r²SCAN gives Ti₅SiO₁₂ [P1, No. 1] an electron effective mass m* of 1.78 m_0.

r2SCAN+D4 predicts that In₂Ga₆Se₇S [Cm, No. 8] has an electron effective mass m* of 0.16 m_0.

HSE06 predicts that Sc₂AlN₃ [I4/mmm, No. 139] has an electron effective mass m* of 0.27 m_0.

LDA gives a sheet of Sr2SnI6 [C2/m] (2 layers) an electron effective mass m* of 0.50 m_0.

HISS predicts that InGaSSe [P3m1] has an electron effective mass m* of 0.20 m_0.

r²SCAN gives NaLi₄NBr₂ [R-3m, No. 166] an electron effective mass m* of 0.34 m_0.

r²SCAN gives HgSnS [P3m1, No. 156] (remark: doubtful: the gap is so narrow that the bands may be inverted) an electron effective mass m* of 0.24 m_0.

r2SCAN+SOC gives Ga₄GeSb₂Te [I-42m, No. 121] (remark: doubtful: the gap is so narrow that the bands may be inverted) an electron effective mass m* of 0.02 m_0.

GLLB-SC gives an atomically thin sheet of Hf₂S₃Se [Pm, No. 6] (1 ML) an electron effective mass m* of 0.44 m_0.

GGA-PBEsol gives YScNb₂O₈ [I-4, No. 82] an electron effective mass m* of 5.04 m_0.

GGA-PBEsol gives SrCaMgPBi [Cmc2₁, No. 36] an electron effective mass m* of 0.29 m_0.

HSE06+D3 gives SiSbSe₃ [R-3, No. 148] an electron effective mass m* of 0.18 m_0.

r²SCAN predicts that ScAsS₄ [I-4, No. 82] has an electron effective mass m* of 1.00 m_0.

r²SCAN predicts that Cd₄S₂SeTe [Amm2, No. 38] has an electron effective mass m* of 0.11 m_0.

HISS predicts that Ga₃Al₂P₄Sb [Imm2, No. 44] has an electron effective mass m* of 0.24 m_0.

HSE06 predicts that NaLi₂Sc₆Nb₃N₁₂ [Fmm2, No. 42] has an electron effective mass m* of 0.51 m_0.

GGA-PBEsol predicts that CsIBrF [I4/mmm, No. 139] has an electron effective mass m* of 0.33 m_0.

r2SCAN+rVV10 predicts that an atomically thin sheet of Ca₂CdI₆ [P-31m, No. 162] (1 ML) has an electron effective mass m* of 0.79 m_0.

HISS predicts that Ca₆Sn₂O [P-3m1, No. 164] has an electron effective mass m* of 0.22 m_0.

GGA-PBEsol gives SiC3O8 [C2] an electron effective mass m* of 0.81 m_0.

OFR2 predicts that RbKCaH4 [I4mm] has an electron effective mass m* of 0.84 m_0.

GGA-PBEsol gives Zn₂YIn₃Ge₂N₈ [C2, No. 5] an electron effective mass m* of 0.11 m_0.

LDA predicts that strontium carbonate (SrCO₃) [P2₁/m, No. 11] (remark: doubtful) has an electron effective mass m* of 1.09 m_0.

r2SCAN+D3(BJ) predicts that Zr₄S₃OH₄Br₄ [R3m, No. 160] has an electron effective mass m* of 1.70 m_0.